Simulation summary

Hf₆CoAl₂ in P6̄2m by r²SCAN, from the Fermi surface => average Drude plasma frequency 3.60 eV
Zr₅Sn₃ in P6₃/mcm by r²SCAN, from the Fermi surface => average Drude plasma frequency 2.46 eV